Q: What does DFT (r2SCAN) give for NaTaWN4 in P-1?
A: The volume is 13.8 Å³/atom.

Task: estimate the r2SCAN+rVV10 result for Ge2SiS6 in C2/c.
Answer: volumetric mass density 2.78 g/cm3 and E_coh per atom 4.00 eV atom⁻¹